Formula  Symmetry  System  Functional  Energy difference ΔE with respect to the unstrained lattice [meV/atom]  Direction-averaged in-plane stress σ$_{ip}$ (positive for tension) [GPa]
HgTe  F-43m  -2.4% biaxial strain in the (001) plane  Stillinger-Weber (force field)  6.074  -1.219
ZrAl$_{2}$O$_{5}$  #63  +0.5% biaxial strain in the (001) plane  rigid-ion Morse (force field)  0.599  1.705